DFT results

| crystal | space group | system | method | remark | result |
|---|---|---|---|---|---|
| TaNbWRu | P4mm | - | OFR2 | - | E_f -0.2 eV/atom |
| Ba2AuP | Fm-3m | - | r2SCAN meta-GGA | - | density 6.818 g/cc; nearest-neighbor distance averaged over all atoms 3.413 Å; length of lattice vector a 7.882 Å; average of the 8 shortest interatomic distances from the P site 3.413 Å |
| NaPbIrH₆ | F-43m, cubic | - | r2SCAN+rVV10 | - | theoretical energy gap 2.2 eV |
| InTaO4 | Cmmm | - | HISS | - | theoretical lowest direct bandgap 4.977 eV |
| In₂Ga₂As₃Sb | P3m1, trigonal | - | r2SCAN meta-GGA | - | length of lattice vector a 4.228 Å; lattice constant c 14.05 Å; density 5.462 g/cc; nearest-neighbor distance averaged over all atoms 2.554 Å; minimum first-shell distance around In 2.614 Å; longest In bond length in the first coordination shell 2.820 Å |
| MnAlF₅ | Immm, orthorhombic | - | CHGNet 0.3.0 (machine-learned potential) | without LO-TO splitting | top zone-centre optical mode 564 1/cm |
| dinickel boride (Ni₂B) | I4/mcm, tetragonal | -2% equibiaxial strain in (001) | PET-MAD-S 1.6 (machine-learned potential) | without LO-TO splitting | top zone-centre optical mode 511 1/cm |
| BaRuAs | P4/nmm, tetragonal | - | rMS-RPBEl | - | V/N 29 Å3/atom |